Calculated properties

crystal, symmetry, system, functional, spacing of the Ni-Ni neighbours stretched most by the load at 27.5% strain in tension [Å]
NiAl, Pm-3m, "tensile loading in the [210] direction, uniaxial stress state", r2SCAN meta-GGA, 3.734